With PBEsol, we obtain for ordered Sc0.25Al0.75N in C2/m, no. 12 a m_e* of 0.73 m0.